crystal & symmetry & theory & remark & result \\
\hline
Mo2OF8 & C2/m & r2SCAN+U+rVV10 & elastically unstable & density 3.66 g/cm³ \\
monoclinic La$_6$SnP$_2$Te$_3$ & C2/m & r2SCAN+rVV10 & - & mean interband ε2 from 800 to 2500 nm 6.2 \\
orthorhombic CsCu$_2$Cl$_3$ (cesium copper chloride) & Cmcm & r2SCAN+rVV10 & - & density 4.11 g/cm³ \\
orthorhombic Fe-Ni-Rh compound FeNiRh$_4$ & Pmmm & r2SCAN meta-GGA & - & volume 13 Å³/atom \\